| Compound | System | Method | Remark | ε(+2/0) above the β-Ga2O3 valence band maximum [eV] |
|---|---|---|---|---|
| V_O near the a-Al2O3/β-Ga2O3(-201) interface | z = 0.7 Å into amorphous Al2O3, with z = 0 at interface 2 | TASK | one site in one model; a lower structure may be missing; the same calculation in HSE06 missed its lab check | 3.20 |
| Sn on Ga's site with added H near the interface of amorphous SiO2 on β-Ga2O3(-201) | 2.6 Å into the β-Ga2O3 from interface 1 | HSE | one site in one model; includes a wider rearrangement of the stack; this method missed its lab check | 3.66 |